1. Al3BP3As (space group Pmm2), (001)-plane biaxial strain: +1.5%, cell clamped out of plane: r²SCAN strain energy per atom 5.474 meV atom⁻¹, mean biaxial stress (tension positive) 3.035 GPa
2. ZrSe3 (space group P21/m), -1.5% biaxial strain in the (001) plane: SCAN+rVV10 strain energy per atom 4.510 meV atom⁻¹, mean biaxial stress (tension positive) -1.944 GPa
3. wurtzite AlN, under biaxial strain of -1.2% in the (10-10) plane: GGA-PBEsol strain energy per atom 3.860 meV atom⁻¹, mean biaxial stress (tension positive) -4.848 GPa
4. fergusonite LuTaO4 (space group C2/c), uniaxially strained by -1% along [001]: optPBE-vdW strain energy per atom 1.093 meV atom⁻¹, longitudinal stress in uniaxial tension (+) or compression (−) -2.680 GPa